First-principles data

When Ta₂Co₃Ru (P6₃/mmc) is calculated with DFT (r2SCAN), the density is 13.28 g/cm³, the energy above competing phases is 74 meV/atom, the cohesive energy is 6.20 eV/atom and the states at Fermi level is 1.19 per eV per atom.
When Cu₁₁Sb₃ (Amm2) is calculated with DFT (r2SCAN), the shear modulus is 38 GPa and the Young's modulus is 102 GPa.
When a (101̄0)-oriented LiNi₅Sn₃ surface (P6₃/mcm) is calculated with RPBE, the adsorption energy of O by RPBE is -0.08 eV.
When dysprosium oxide (R3̄m) is calculated with DFT (r2SCAN), the shear modulus is 44 GPa and the Young's modulus is 120 GPa. When Dy2O3 (Ia-3) is measured, the shear modulus is 65 GPa (ceramic, 298 K, extrapolated to zero porosity) and the Young's modulus is 160 GPa (ceramic).